| Crystal | System | Functional | Remark | Result |
|---|---|---|---|---|
| outward diffusion of F at the Si-terminated TaSi2(10-12) surface | 1.0 F atoms/nm², from its most stable site up to 2.15 Å deep to that on the surface | BEEF-vdW + harmonic transition-state theory on rescaled rev-vdW-DF2 geometries and vibrations | not checked against measurements; a host atom moved far off its site | log₁₀ k (T = 200 °C, k in s⁻¹) 10.9; log₁₀ k (T = 300 °C, k in s⁻¹) 11.2; log₁₀ k (T = 400 °C, k in s⁻¹) 11.5 |
| molecule of N2 occupying an interstice in an amorphous oxide of In and Ga in the atomic ratio 2:1 | at a site beside a void where it rests at charge 0 as an N2 molecule, with N bonded to Ga at 2.32 Å, and N bonded to In at 2.41 Å, Fermi level at the conduction band minimum, against N2 gas | HSE06 hybrid DFT | a learned potential made the glass; not checked against measurements; without dispersion; one site in one model | defect formation energy, q = 0 2.40 eV |
| wurtzite GaN with Lu on 8.33% of the cation sites | (0001) film at +2% biaxial strain, one quasi-random Ga44Lu4N48 cell, single domain | r2SCAN+rVV10 | not checked against measurements | piezoelectric stress constant e33 1.39 C m⁻²; piezoelectric stress constant e31 -0.33 C m⁻²; piezoelectric stress constant e15 -0.19 C m⁻²; effective piezoelectric stress coefficient e31,f of a clamped film -0.78 C m⁻² |
| gaseous SnEtCl | name: chloro(ethyl)tin | ωB97M-V//ωB97X-D3(BJ) | - | contribution of tin 5p atomic orbitals to the molecular orbital holding the excess electron in the relaxed anion 92 %; contribution of chlorine 3p atomic orbitals to the molecular orbital holding the excess electron in the relaxed anion 4 %; RMS orbital radius of the additional electron in the relaxed negative ion 2.2 Å |
| the aqueous cleavage of the Si-N bond of Si(NH2)3-NH2 (a cluster model of silicon nitride) by HF2⁻ with NH4⁺ | 3 further explicit waters, etchant at 1 mol/L, its parts already together, associative path | ωB97M-V/SMD//B3LYP-D4 | this method missed its lab check; the change with temperature is unreliable; ωB97M-V's Si-N barriers are far below those from measured etch rates | effective activation Gibbs energy at 80 °C (maximum rise above the lowest preceding minimum, reactants included) 37.1 kJ mol⁻¹; decadic logarithm of the Eyring–Polanyi rate per bond in s⁻¹ at 80 °C with the pre-formed etchant complex at 1 mol dm⁻³ 7.4 |
| one HF molecule on free-standing monolayer h-BN with a triangular nine-atom hole (six B and three N) whose 9 rim atoms each carry one H | in its physisorption well on the way in | r2SCAN+rVV10 | - | perpendicular distance d of the centre of mass from the sheet's central plane 0.58 Å; lateral distance of the center of mass from the defect center 0.95 Å; angle between the line from the molecule's F to its H and the normal that points away from the sheet 118 degrees; molecular Bader charge -0.08 e; nearest H–N distance (H in the molecule, N in the sheet) 1.70 Å; F-H bond length in the molecule 0.972 Å |
| gaseous Mo(iPrCp)2H⁺ | singlet, rearranged, cation of: hydridobis(isopropylcyclopentadienyl)molybdenum | ωB97X-D3(BJ) | a ground state's spin is unsure | shortest Mo–C distance 2.234 Å; shortest Mo–H distance 1.655 Å |
| bulk SiGe (F-43m) in which 3.7% of the germanium sites are occupied by phosphorus (impurity density 8.7×10²⁰ cm⁻³) | periodically doped ordered alloy, neutral impurities, r2SCAN cell parameters from before doping, excluding SOC | TASK on r2SCAN geometries | not checked against measurements | CBM-referenced L-valley energy of the dopant-free host 0.541 eV; doping shift ΔEL − ΔEc of the CB valley at L relative to the band edge -0.029 eV |
| AbC BcA stacking configuration of the parallel SnSe2-on-HfSe2 bilayer | stacking sequence read from the bottom up, capital letters denote anions, lattice-matched by strain | optB86b-vdW | not checked against measurements; sensitive to the choice of valence shells | total energy relative to the AbC AbC-stacked bilayer 19.57 meV per unit cell; interlayer spacing d (between the facing atomic planes) 3.132 Å |
| amorphous TiO2 surface bearing 4.1 OH groups per nm² | MoO2Cl2 adsorbed on a full inhibitor layer of acetic acid (bound by AcOH + OH* → C2H3O2* + H2O; 4.1 per nm²), less one molecule per cell,, cell footprint 1.46 nm² | r2SCAN+rVV10 | one patch of a glass that a learned potential made | minimum interatomic distance between Cl of the adsorbed molecule and H of the substrate surface 2.23 Å; minimum interatomic distance between O of the adsorbed molecule and Ti of the substrate surface 2.14 Å; minimum interatomic distance between Mo of the adsorbed molecule and O of the substrate surface 2.05 Å; Δz of the precursor's Mo from the undisturbed layer's top heavy atom, positive above it -0.4 Å; Q_Bader(adsorbate) -0.13 e |
| bare AlN(10-10) | C atom (bonded to H, N and C; one of 2 alike) of intact adsorbed pyridine, coverage 1.08 per nm² | r2SCAN ΔSCF on r2SCAN+rVV10 geometries | its lab check passed, but had no case like this; less sure, as electrons probably drifted into a level that the hole pulls down | C 1s BE (vs. E_vac of the adsorbate-free surface, one-point calibration to experiment) 291.30 eV |
| 5-layer MoS2 with AbA BaB AcA BaB AbA stacking | site letters run upward through the stack, cations lowercase and anions uppercase | rev-vdW-DF2 | not checked against measurements | Ev vs. top-surface vacuum level -5.503 eV; conduction band edge with respect to the vacuum level above the slab -4.570 eV |